DFT results

With r²SCAN, we obtain for Ba2O6PbTi (Pmm2) (-1.2% [100] uniaxial strain) (remark: doubtful) a mh* (harmonic average over directions) of 2.210 m_0. Calculations on ordered Sc0.5Al0.5N (Cm) (-1.5% (010) biaxial strain) with r²SCAN yield a mh* (harmonic average over directions) of 2.643 m_0. With r²SCAN, we obtain for MgO (magnesium oxide) (-1.6% (001) biaxial strain) a mh* (harmonic average over directions) of 1.000 m_0. Calculations on ordered GaTe0.25Se0.75 (P3m1) (-1.2% [11-20] uniaxial strain) with PBE+rVV10L yield a mh* (harmonic average over directions) of 0.200 m_0. With GGA-PBE, we obtain for cubic lead zirconate (remark: doubtful) a mh* (harmonic average over directions) of 1.912 m_0. With GFN1-xTB (tight binding), we obtain for ordered W0.25Mo0.75S2 (P63/mmc) (remark: doubtful: it relaxed to a cell whose proportions differ from the given one's by over 8%) a mh* (harmonic average over directions) of 0.920 m_0, a Hill-averaged shear modulus GH of 27.83 GPa, a Hill Young's modulus EH of 71.51 GPa, a maximum zone-centre phonon frequency ω_max of the modelled cell of 421.9 cm-1, a relative energy vs. Pmm2 ordering of -0.285 meV atom⁻¹ and a νH of 0.285. With PBE+D3, we obtain for SiS2 (silicon disulfide) (C2) a mh* (harmonic average over directions) of 1.293 m_0. Calculations on CaBi2SnO6 (R-3) (+1.5% biaxial strain in the (0001) plane, other dimensions held) with SCAN (remark: doubtful) yield a mh* (harmonic average over directions) of 3.572 m_0. Calculations on MgS3Se3Zn5 (P3m1) with revPBE yield a mh* (harmonic average over directions) of 0.416 m_0. Calculations on In3GaS4 (P3m1) (on the lattice of In3GaSe4) with DFT-LDA (remark: doubtful: the gap is so narrow that the bands may be inverted) yield a mh* (harmonic average over directions) of 0.371 m_0. Calculations on 4H-silicon carbide (P63mc) (+2% (0001) biaxial strain, out-of-plane dimension fixed) with DFT-LDA yield a mh* (harmonic average over directions) of 0.533 m_0, an E_strain of 15.31 meV atom⁻¹ and a ⟨σ∥⟩ (tension positive) of 11.64 GPa. As measured, unstrained SiC (4H, P63mc) has a hole mass of 1 m_e (density-of-states). Calculations on AlB3N4 (Pmm2) with PBE+D3(BJ) (remark: doubtful) yield a mh* (harmonic average over directions) of 1.102 m_0. With GGA-PBEsol, we obtain for SnPI (Cm) (+3.38% shear strain between [010] and [001]) a mh* (harmonic average over directions) of 0.607 m_0, an E_strain of 1.808 meV atom⁻¹ and a shear stress of 0.566 GPa. With GGA-PBE, we obtain for CeOTe (F-43m) a mh* (harmonic average over directions) of 1.214 m_0. Calculations on ordered Zr0.5Ti0.5O2 (Cm) (+3% (001) biaxial strain) with DFT-LDA yield a mh* (harmonic average over directions) of 1.455 m_0. Calculations on H2O3Si2 (R-3) (-1.2% [0001] uniaxial strain) with r2SCAN+D3(BJ) yield a mh* (harmonic average over directions) of 5.484 m_0. With GGA-PBEsol, we obtain for BN4Sc3 (Pm) a mh* (harmonic average over directions) of 0.938 m_0. With rev-vdW-DF2, we obtain for ordered Mg0.5Cd0.5SnO2 (Pm) a mh* (harmonic average over directions) of 1.247 m_0. Calculations on maricite sodium manganese phosphate (Pnma) (-1% (100) biaxial strain) with GGA-PBEsol (remark: not the ground state; doubtful) yield a mh* (harmonic average over directions) of 5.119 m_0. With GGA-PBE, we obtain for O5TiW (Pmn21) (-1.6% (001) biaxial strain) (remark: doubtful) a mh* (harmonic average over directions) of 2.653 m_0. With r2SCAN+SOC, we obtain for a 2D form of AsBi2SbSe3Te3 (remark: doubtful) a mh* (harmonic average over directions) of 0.564 m_0. With GLLB-SC, we obtain for BiAlO3 (R32) a mh* (harmonic average over directions) of 1.107 m_0. With r2SCAN+D3(BJ), we obtain for beta-magnesium chloride (+1.5% (0001) biaxial strain, out-of-plane dimension fixed) a mh* (harmonic average over directions) of 1.388 m_0, an E_strain of 2.894 meV atom⁻¹ and a ⟨σ∥⟩ (tension positive) of 1.358 GPa. With GGA-PBEsol, we obtain for Rb3Ca2Cl7 (I4/mmm) (+2% biaxial strain in the (110) plane, other dimensions held) a mh* (harmonic average over directions) of 2.275 m_0, an E_strain of 3.124 meV atom⁻¹ and a ⟨σ∥⟩ (tension positive) of 0.881 GPa.